amorphous phase of In-Ga-Zn-O with 1:1:2 cation stoichiometry, Zn atom (bonded to 4 O; 3.43 Å from the defect) at an O vacancy (charge 0; the missing O was bonded to 2 In and 2 Zn; nearest metals Zn at 1.6 Å, In at 1.9 Å, In at 2.4 Å, Zn at 2.6 Å and Ga at 3.3 Å); r2SCAN (remark: not checked against measurements; a learned potential made the glass; with the core hole its sign may differ); Zn 1s BE shift (initial state only) vs. mean Zn BE of the defect-free film -0.05 eV; defect-induced initial-state shift in the Zn 1s binding energy of the same atom 0.02 eV